Computed values

Calculations on S on O's site in β-Ga2O3 (C2/m) (threefold (two octahedral Ga neighbors) O site, charge +2, S relaxed off the site, no free-carrier scattering, 1e20 defects/cm³, averaged over directions) with r2SCAN + T-matrix and Boltzmann transport (remark: this method missed its lab check on dopants that give free carriers) yield a κ_L (300 K, defect mass perturbation only) of 18.5 W/(m K).

With r2SCAN + T-matrix and Boltzmann transport, we obtain for Ru_Al in 2H-aluminium nitride (defect charge -2, spin moment 3 μ_B, concentration 1·10²⁰ cm⁻³, neglecting scattering by free electrons and holes) (remark: this method missed its lab check on dopants that give free carriers; the defect's scattering is probably a little low; leaves out scattering by the defect's spin or reorientation) a lattice thermal conductivity perpendicular to the c axis at 300 K of 106 W/(m K) and a lattice thermal conductivity along the c axis at 300 K of 107 W/(m K).

Calculations on Pt_Ga in ZnInGaO4 (IGZO) (#160) (ordered supercell, q = 0, 1 unpaired e⁻, 1×10²⁰ defects/cm³, averaged over all directions) with r2SCAN + T-matrix and Boltzmann transport (remark: this method missed its lab check; leaves out scattering by the defect's spin or reorientation; the real, disordered material conducts heat much less well) yield a κ_L (300 K, defect mass perturbation only) of 20.3 W/(m K) and a lattice thermal conductivity κ_L at 300 K including only the force-constant perturbation of the defect of 18.2 W/(m K).

With r2SCAN + T-matrix and Boltzmann transport, we obtain for Cd_Si in 4H-carborundum (#186) (4H phase, 1×10²⁰ defects/cm³ on Si h sites, +1 charge state, spin moment 3 μ_B each, excluding scattering by free carriers) (remark: this method missed its lab check on dopants that give free carriers; the defect's scattering is probably a little low; leaves out scattering by the defect's spin or reorientation) a lattice thermal conductivity perpendicular to the c axis at 300 K of 162 W/(m K) and a lattice thermal conductivity along the c axis at 300 K of 143 W/(m K).

With r2SCAN + T-matrix and Boltzmann transport, we obtain for Na_i in C (carbon) (#227) (charge state -1, free-carrier scattering neglected) (remark: this method missed its lab check on dopants that give free carriers) a lattice thermal conductivity at 300 K for a defect concentration of 1 × 10¹⁷ cm⁻³ of 2320 W/(m K), a κ_lat(300 K) at a defect concentration of 1×10¹⁸ cm⁻³ of 2120 W/(m K), a phonon thermal conductivity at 300 K and a defect density of 1 × 10¹⁹ cm⁻³ of 1280 W/(m K) and a lattice thermal conductivity (LTC) with 1 × 10^20 defects/cm^3 at T = 300 K of 476 W/(m K).